DFT results

A Cl atom (in Cl5W; bonded to W, and to Hf of the surface; one of 2 alike) of reacted WCl6 (split into Cl5W (on Hf and O) and Cl (on Hf)) on bare monoclinic HfO2(-111) (coverage 0.76 per nm²) was studied in r²SCAN+rVV10 (remark: other products may be lower), where its d_Cl-W equals 2.43 Å, its r(Cl_ads–Hf_surf) equals 2.90 Å and its vertical offset Δz from the highest non-H atom of the pre-adsorption surface equals 1.7 Å.
Within r²SCAN+rVV10, a Cl atom (bonded to W) of intact adsorbed WCl6 on bare NiAl(110) (coverage 1.08 per nm²) (remark: partly dissociated, with a bond stretched by over 18%; may be in another magnetic state; at best metastable, as a reacted form is lower) is found to have a d_Cl-W of 2.33 Å and a vertical offset Δz from the highest non-H atom of the pre-adsorption surface of 4.5 Å.